Calculated properties

Compound	Symmetry	Case	Method	Remark	Result
Ag2Cr2SbS6(010) surface	C2/m	t_film = 16.1 Å	HSE06	-	E_vac − E_VBM 5.1 eV
NiMg2Si(11-20) surface	P63/mmc	t_film = 4.1 Å	PET-OMat-S (machine-learned potential)	-	surface energy γ 1.0 J m⁻²
PtSSe	P-3m1	sheet, 2 layers	r²SCAN+D3(BJ)	-	cleavage energy E_cl 0.5 J m⁻²
Ti2V4MoWSi4	Cm	-	r²SCAN+SOC	doubtful: it includes the strain energy of another functional's geometry	E_form -0.3 eV per atom